Q: What does r2SCAN give for PtCuAl5 (Cm)?
A: The average Pt-site bond length (11 nearest neighbors) is 2.689 Å.